Q: What does hybrid DFT (HSE06) give for La_Zr in baddeleyite (ZrO2) (lowest-energy structure taken separately for each charge) (remark: not checked against measurements)?
A: The ΔE^f (q = -1, EF = Ev, hydrostatic, ΔV/V0 = -1.5%) is 255 meV, the ΔE^f (q = -1, EF = Ev, hydrostatic, ΔV/V0 = +1.5%) is -265 meV, the change in defect formation energy at +2% biaxial strain in the (001) plane for charge state -1, with the Fermi level at the VBM is -510 meV, the ΔEf (q = -1, EF = E_VBM) at -1% strain under uniaxial stress along [100] is 104 meV and the ΔEf (q = -1, EF = E_VBM) at +1% strain under uniaxial stress along [100] is -113 meV.

Task: estimate the r²SCAN+rVV10 result for BuOH adsorbed on Ru(0001), with a full layer of H in fcc hollows (non-dissociative adsorption, θ = 0.99 nm⁻²) (remark: not checked against measurements).
Answer: E_ads (negative for stable adsorption) -0.56 eV

Q: What does DFT (r2SCAN) give for an O atom (bonded to 2 In and 1 Zn; 2.85 Å from the defect) at an O vacancy holding two H (charge +2; as one H on metal and a hydroxyl; the missing O was bonded to 2 Ga and 1 Zn; nearest metals Ga at 1.9 Å, Ga at 2.0 Å, Zn at 2.9 Å, Ga at 3.3 Å and Ga at 3.3 Å) in amorphous oxide with a metal composition of In:Ga:Zn = 1:3:2 (remark: such values missed their lab check; a learned potential made the glass)?
A: The ¹⁷O quadrupole coupling constant (C_Q) is 6.28 MHz and the quadrupolar asymmetry parameter ηQ is 0.16.

Q: What does DFT (r2SCAN) give for a Sn_Si-Si_i pair in diamond cubic Si [Fd-3m, no. 227] (charge +2, C2v symmetry, atom: the defect's Si, with 9 Si and 1 Sn as neighbours)?
A: The single-atom spring constant k_max along the stiffest direction with all other atoms clamped is 6.51 eV/Å², the intermediate principal value of the onsite force-constant tensor Φii (all other atoms clamped) is 5.60 eV/Å² and the on-site force constant along the softest direction (all other atoms fixed) is 5.55 eV/Å².

Q: What does harmonic transition-state theory on RPBE//rev-vdW-DF2 give for CH3OH* dissociation to CH3O* and H* on the PhEt-covered Mo(110) surface (1.7 PhEt/nm²) (1.75 nm² cell, PhEt: ethylbenzene) (remark: the search may have missed a lower arrangement of the layer; any barrier to entering the layer is left out)?
A: The log10 of the reactive sticking probability at 300 °C, assuming no blocking by the layer is -6.7.

Q: What does ωB97M-V//ωB97X-D3(BJ) give for the gas-phase dissociative ionization e⁻ + Ir(EtCp)(CO)2 → Ir(EtCp)(CO) + CO⁺ + 2 e⁻ (remark: not checked against measurements; a ground state's spin is unsure)?
A: The reaction threshold energy from thermochemistry at 0 K is 17.02 eV.

Q: What does r²SCAN-D4//ωB97X-D3(BJ) give for the gas-phase ion-pair formation e⁻ + AlMe → Al⁺ + CH3⁻ + e⁻ (remark: not checked against measurements)?
A: The reaction threshold energy from thermochemistry at 0 K is 9.09 eV.

Task: estimate the r²SCAN-D4//ωB97X-D3(BJ) result for the gas-phase dissociation HfPhCl3 → HfPhCl2 + Cl (remark: not checked against measurements).
Answer: ΔE_diss(0 K) 5.40 eV